DFT results

P substituting for S in lautite (CuAsS) [Pnma] (1 in 8) was studied in DFT (PBE), where its density of electronic states g(E) within roughly 0.4 eV on either side of the Fermi level equals 0.166 states/eV per atom.